First-principles data

Task: estimate the DFT-r2SCAN result for an O atom (bonded to 2 In and 1 Zn; to 3 In and 1 Zn without the defect; 2.68 Å from the defect) at an O vacancy (charge 0; the missing O was bonded to 4 In; nearest metals In at 2.0 Å, In at 2.1 Å, In at 2.5 Å, In at 2.5 Å and Ga at 3.5 Å) in InGaZnO4 (amorphous, low density, 5.53 g/cm³) (remark: such values missed their lab check; a learned potential made the glass).
Answer: C_Q(¹⁷O) 4.60 MHz and electric-field-gradient (EFG) asymmetry η 0.53

Q: What does r²SCAN-D4//ωB97X-D3(BJ) give for the gas-phase dissociation n-C6H14 → CH3CHCH2CH2CH2CH3 + H (parent molecule: hexane) (remark: not checked against measurements)?
A: The BDE at 0 K is 3.91 eV.

Q: What does DFT-PBEsol give for Zr_Si-V_Si pair in ZrSi in Cmcm (remark: the same calculation in r2SCAN missed its lab check on diffusion in compounds; a lower path may exist)?
A: The migration barrier along b is 4.50 eV and the total diffusion barrier along the b axis including defect formation, at stoichiometry and 300 °C is 10.33 eV.

Q: What does B2GP-PLYP-D3(BJ)//ωB97X-D3(BJ) give for dissociative electron attachment to gas-phase SeS producing Se⁻ and S (remark: not checked against measurements)?
A: The reaction threshold energy from thermochemistry at 0 K is 1.84 eV.

Task: estimate the r²SCAN with half a core hole result for an O atom (neighbours Zn at 1.90 Å (which has 4 O), In at 2.10 Å (6 O), In at 2.21 Å (6 O)) in amorphous In-Ga-Zn oxide (In:Ga:Zn = 1:1:2) (defect-free, quenched sample 1, 1 eV broadening, energy scale calibrated to ZnO's measured peak) (remark: not checked against measurements; a learned potential made the glass).
Answer: absolute height of the 1st of 3 peaks in the oxygen K-edge absorption spectrum 0.99 Mb, maximum cross-section σ_max of O K-edge absorption peak 2 of 3 0.92 Mb and peak absorption cross section σ_peak at the oxygen K edge (3rd peak out of 3) 0.41 Mb

Task: estimate the LAK + defect scattering theory result for Nb(Al) in AlRu in Pm-3m (remark: not checked against measurements).
Answer: Δρ_0/c in the dilute limit 4.31 μΩ cm per at.%

Q: What does ωB97M-V//ωB97X-D3(BJ) give for gas-phase negative ion formation via e⁻ + SiClBrI → SiClBr + I⁻ (remark: not checked against measurements)?
A: The reaction threshold energy from thermochemistry at 0 K is -1.71 eV.

Q: What does transition-state theory on r²SCAN+rVV10 give for the reaction Si-N + H2 → Si-H + H-N of one molecule with one Si-N bond in a-SiBCN containing 8 at.% H (Si28B24N54C8H10 cell) (one typical site with d(Si–N) = 1.75 Å, CN(attacked Si) = 4 N, CN(leaving N) = 1 B + 2 Si, angles at N = 109° and 129° to this bond) (remark: not checked against measurements; the glass is a bond-switching model; this glass's gap and easiest reactions may be those of defects; the attacked bond doesn't fully break; no tunnelling or back reaction)?
A: The log10 of the reaction rate constant k in s⁻¹ at 400 °C, starting from the molecular precursor state beside the bond is -7.8, the log10 of the reaction rate per bond in s⁻¹ at 400 °C, in equilibrium with the gas at 1 bar is -16.9, the log10 of the reaction rate constant k in s⁻¹ at 900 °C, starting from the molecular precursor state beside the bond is 0.4 and the log10 of the reaction rate per bond in s⁻¹ at 900 °C, in equilibrium with the gas at 1 bar is -7.1.

Q: What does RPBE//rev-vdW-DF2 give for PhEt adsorbed on Ru(10-15) (PhEt: ethylbenzene) (remark: the same calculation in rev-vdW-DF2 missed its lab check on binding energies)?
A: The Gibbs free energy change on adsorption (harmonic) at 200 °C and 10 Pa is 0.60 eV, the Gibbs free energy change on adsorption (harmonic) at 300 °C and 10 Pa is 0.89 eV and the Gibbs free energy change on adsorption (harmonic) at 400 °C and 10 Pa is 1.18 eV.

Q: What does HSE06-D3(BJ)//r²SCAN+rVV10 give for H2 adsorbed on amorphous SiO2 with 4.1 OH per nm², carrying the product of O-H* + MoCp2H2 → O-MoH(C5H5)2* + H2 (1.45 nm² cell) (remark: not checked against measurements; one patch of a glass that a learned potential made; the precursor's own reaction is doubtful; the slab has a lower form)?
A: The adsorption energy for molecular (undissociated) adsorption, negative if favorable is -0.17 eV.

Task: estimate the HSE06 (partly with r²SCAN force constants) + T-matrix and Boltzmann transport result for Mn(Si) in 4H-SiC (4H, site Si_k, q = +1, 2S = 2, no phonon-carrier scattering, directional avg.) (remark: the same calculation in r2SCAN missed its lab check on dopants that give free carriers; the defect's scattering is probably a little low; leaves out scattering by the defect's spin or reorientation; from a small supercell, whose images affect the defect strongly).
Answer: critical defect density n_c for a 10% loss of lattice thermal conductivity (LTC) at 300 K 5.9e+18 cm^-3 and critical defect density n_c for a 50% loss of lattice thermal conductivity (LTC) at 300 K 1.1e+20 cm^-3

Task: estimate the r²SCAN-D4/SMD//B3LYP-D4 result for aqueous Si–N cleavage of the SiF3-NH2 cluster model of SiN_x with water as the reactant and H3PO4 as the promoter (plus 3 explicit H2O, etchant conc. 1 M, proceeding associatively) (remark: this method missed its lab check).
Answer: Gibbs energy change ΔG for forming the prereaction complex from the separated reactants at 25 °C 26.6 kJ mol⁻¹, ΔG for forming the first intermediate, an adduct, from the separate reactants at 25 °C 12.2 kJ mol⁻¹, free energy of intermediate 2 (an adduct) with respect to the isolated reactants at 25 °C -43.4 kJ mol⁻¹, Gibbs free energy change from the isolated reactants to transition state 3 (silicon–nitrogen bond scission) at 25 °C -0.7 kJ mol⁻¹ and relative Gibbs energy of the post-reaction complex (25 °C, separated reactants as zero) -72.1 kJ mol⁻¹

Task: estimate the HSE06 on r²SCAN+rVV10 geometries result for a vacuum-separated HfO2 (100) slab containing 2 cation planes and constructed from the non-centrosymmetric orthorhombic structure (space group Pca2_1) (bulk P along [001], 2 surface oxygen per face per 25 Å² cell replaced, each by 2 fluorine atoms) (remark: not checked against measurements).
Answer: surface energy per unit area (mean of both faces, relative to the crystal and free HF and H2O at 0 K) -1.1 J/m2, formation energy relative to bulk monoclinic P21/c and gas-phase HF and H2O at 0 K -777.7 meV per cation, relative energy of the parent bulk polymorph, referenced to bulk monoclinic P21/c 72.4 meV per cation and unsigned vacuum potential jump ΔV_vac between opposite faces 0.01 eV

Task: estimate the optB88-vdW//rev-vdW-DF2 result for SiHN(CH3)2* → N(CH3)2* + SiH* on Si-terminated TaSi2(10-12) (remark: not checked against measurements).
Answer: ΔE_r (each adsorbed species calculated separately) -0.31 eV

Q: What does CCSD(T)//ωB97X-D3(BJ) give for the gas-phase dissociative ionization e⁻ + nOctSH → CH3CH2CH2CH2CH2CH2CH2CHSH⁺ + H + 2 e⁻ (parent molecule: 1-octanethiol) (remark: not checked against measurements)?
A: The reaction threshold energy from thermochemistry at 0 K is 10.63 eV.

Task: estimate the PBEsol ΔSCF on r²SCAN+rVV10 geometries result for a surface Si atom (bonded to 4 Si; 1.5 Å below the surface's top heavy atom; one of 8 alike) of bare Si(100) in the p(2×2) buckled-dimer reconstruction.
Answer: vacuum-referenced Si 2p3/2 core-level binding energy calibrated against one experimental peak 104.37 eV and Si 2p3/2 binding energy shift relative to the substrate peak 0.03 eV

Task: estimate the r²SCAN-D4//ωB97X-D3(BJ) result for dissociative electron ionisation of an isolated PF2Cl molecule into PF2⁺, atomic chlorine and 2 outgoing electrons (remark: not checked against measurements).
Answer: reaction threshold energy from thermochemistry at 0 K 12.71 eV

Task: estimate the LAK ΔSCF on r²SCAN geometries result for an In atom (neighbours O at 2.05, 2.07, 2.09 and 2.11 Å; H at 1.93 Å; nearest metal Zn at 3.11 Å; 1.93 Å from the defect) at interstitial H (charge -1; as H on metal; nearest metals In at 1.9 Å, In at 2.3 Å, Zn at 2.6 Å, Zn at 2.9 Å and In at 3.2 Å) in amorphous In-Zn mixed oxide with a molar In-to-Zn ratio of 5:1 (remark: not checked against measurements; a learned potential made the glass; usually not the lowest form at this charge; without the cell's charged background, about 0.2 eV higher per unit of positive charge).
Answer: ΔE_B(In 3d) with respect to the pristine-film In average -0.87 eV

Task: estimate the r²SCAN+rVV10 on rescaled rev-vdW-DF2 geometries result for Al-terminated θ-CuAl2(001) with subsurface interstitial N (7 N adatoms per cell (9.6 nm⁻²), the most weakly bound one moved to its preferred subsurface site no deeper than 2.15 Å while the rest remain adsorbed) (remark: the same calculation in rev-vdW-DF2 missed its lab check on pure metals; the layer reconstructs the surface, and other reconstructions may be lower; a whole plane shifted sideways, so it may depend on the slab's size; metastable, as a structure with another adatom moved lies lower; reference state: metastable, as a structure with another adatom moved lies lower).
Answer: E − E(N on surface) -0.61 eV

Task: estimate the transition-state theory on r²SCAN+rVV10 result for the reaction Mo(NtBu)2(NMe2)2 → Mo(NtBu)2(NMe2)* + NMe2* (Mo(NtBu)2(NMe2)2 = bis(tert-butylimido)bis(dimethylamido)molybdenum) at a full inhibitor layer of acetylacetone (enol) (bound by Hacac → C5H7O2* + ½ H2; 3.4 per nm²) on bare TiN(100) (1.78 nm² cell, gas at 10 Pa) (remark: not checked against measurements; from a constrained structure, not a true saddle; its electronic state is in doubt; with estimated vibrations).
Answer: Arrhenius activation energy for reaction from the adsorbed state (250 °C) 4.01 eV, log₁₀ of the Arrhenius prefactor for the surface reaction starting from the adsorbed state, in s⁻¹, at 250 °C 8.6 and log10 of the first-order rate constant for reaction of the adsorbed species, in s⁻¹, at 250 °C -30.1

Q: What does ωB97X-D3(BJ) give for gaseous Pt(CO)3(NH3)⁺ (doublet, cation of: amminetricarbonylplatinum)?
A: The zero point energy (ZPE) is 1.701 eV.

Q: What does RPBE ΔSCF on r²SCAN+rVV10 geometries give for a C atom (bonded to H and 2 C) of intact adsorbed Pt(MeCp)Me3 on bare (110)-oriented molybdenum surface (surface concentration Γ = 0.89 nm⁻²) (remark: not checked against measurements; partly dissociated, with a bond stretched by over 18%)?
A: The core-level C 1s binding-energy shift (relative to C bonded to H, 2 C and Pt in gaseous Pt(MeCp)Me3, 1.43, 1.43 and 2.33 Å from its heavy neighbours, after adding the adsorbate-free surface's work function) is -1.75 eV.

Task: estimate the rev-vdW-DF2 on r²SCAN+rVV10 geometries result for the reaction Si-O + H2O → Si-OH + H-O of one molecule with one Si-O bond in amorphous SiO_x (x = 1.75) in a supercell of composition Si40O70 (one site chosen for a low-lying TS, d(Si–O) = 1.63 Å, ∠Si–O–Si = 137°, 4 O on the attacked Si, 2 Si on the leaving O) (remark: not checked against measurements; the glass is a bond-switching model).
Answer: ΔE(free molecule + empty glass → pre-reaction complex) -0.45 eV

Q: What does r²SCAN+rVV10 give for monoclinic (P21/c) Hf0.5Zr0.5O2 with La on 6.25% of the cation sites and compensating vacancies on 1.56% of the O sites (clamped to the polar phase's (001) plane at -3% biaxial strain, in its own lowest orientation, one quasi-random Hf15Zr15La2O63 cell)?
A: The effective coordination number around La is 5.8, the mean bond distance of La to its bonded neighbours is 2.339 Å, the effective coordination number around Hf is 6.5, the mean bond distance of Hf to its bonded neighbours is 2.103 Å, the effective coordination number around Zr is 6.5 and the mean bond distance of Zr to its bonded neighbours is 2.114 Å.

Task: estimate the r²SCAN ΔSCF on r²SCAN+rVV10 geometries result for an In atom (in CH3In; bonded to C, and to 3 Co of the surface) of reacted InMe3 (split into CH3In (on Co) and 2 × CH3 (on Co)) on bare Co(0001) (coverage 1.19 per nm²) (remark: not checked against measurements; other products may be lower).
Answer: core-level In 3d5/2 binding-energy shift (relative to In bonded to 3 C in gaseous InMe3, after adding the adsorbate-free surface's work function) -1.50 eV, initial-state part of the In 3d5/2 shift (relative to In bonded to 3 C in gaseous InMe3, after adding the adsorbate-free surface's work function) 1.72 eV and final-state (screening) part of the In 3d5/2 shift (relative to In bonded to 3 C in gaseous InMe3, after adding the adsorbate-free surface's work function) -3.22 eV

Q: What does DFT-r2SCAN give for Ge(Sb) in AlSb in F-43m (net charge -1 e)?
A: The Ge self-force constant (same in all directions) is 10.0 eV/Å².

Q: What does ωB97X-D3(BJ) give for the transition state of the gas-phase silylation IrH(CO)4 + Si2H6 → Ir(SiH3)(CO)4 + SiH4 (singlet path)?
A: The incipient Si–H bond distance is 2.09 Å and the forming-bond Si-H Mayer BO is 0.16.

Task: estimate the optB88-vdW//rev-vdW-DF2 result for SiF2N(CH3)2(a) → SiFN(CH3)2(a) + F(a) on CoSi(100)-Co/Si (remark: the same calculation in rev-vdW-DF2 missed its lab check).
Answer: E_a from the adsorbed reactant 1.20 eV

Task: estimate the r²SCAN-D4//ωB97X-D3(BJ) result for gaseous PdF4 (name: palladium tetrafluoride) (remark: the singlet is spin-contaminated, so the true gap is probably about twice this).
Answer: ΔE(triplet → singlet) excluding zero-point energy 0.16 eV

Task: estimate the PBEsol on r²SCAN+rVV10 geometries result for a vacuum-separated HfO2 (001) slab containing 6 cation planes and constructed from the non-centrosymmetric orthorhombic structure (space group Pca2_1) (polar axis c, 1×2 cell, with 2 × (OH⁻ added on the positive face and H⁺ added on the negative face), doped with 1 La for Hf and 1 interstitial H per 52 Å² cell, dopants in the outermost cation layer at the polarization's positive face) (remark: not checked against measurements; includes a lasting rearrangement of the host).
Answer: energy of solution of hexagonal La2O3 with uptake of H2O and formation of monoclinic HfO2 -1.754 eV per La

Task: estimate the optB88-vdW//rev-vdW-DF2 result for C2H5(ads) on Ti5Si3(0001) with Si/Ti termination (remark: the same calculation in rev-vdW-DF2 missed its lab check; the program warned about an electronic state).
Answer: formation energy relative to CH4(g) and H2(g) -0.16 eV

Task: estimate the ωB97X-D3(BJ) result for gaseous Sc(MeCp) (name: (methylcyclopentadienyl)scandium).
Answer: zero point energy (ZPE) 3.041 eV